DFT results

Crystal  System  Theory  Remark  Shift on doping of the lowest level into which the conduction band edge splits (majority spin) [eV]  Spectral weight of the lowest level into which the conduction band edge splits (majority spin) [%]  Shift on doping of the second-lowest level into which the conduction band edge splits (majority spin) [eV]  Spectral weight of the second-lowest level into which the conduction band edge splits (majority spin) [%]  Shift on doping of the third-lowest level into which the conduction band edge splits (majority spin) [eV]  Spectral weight of the third-lowest level into which the conduction band edge splits (majority spin) [%]
GaAlAs2 (P-4m2) at a substitutional C doping level of 1.4×10²¹/cm³ (12.5% of Ga positions)  ordered alloy supercell, periodic charge-neutral doping, pristine r2SCAN lattice constants, SOC not included  HSE06 on r2SCAN geometries  not checked against measurements; its carriers are neither clearly free nor bound; the conduction band edge is ill-defined  -1.177  28  -0.097  46  0.677  14